Calculated properties

| formula | space group | system | theory | remark | smallest interatomic separation [angstrom] |
|---|---|---|---|---|---|
| Cr3Al4 | I4/mmm | (100) surface, 6.0 Å film | DFT (PBEsol) | doubtful: the run may have ended in a false, metastable or unconverged electronic or spin state | 2.159 |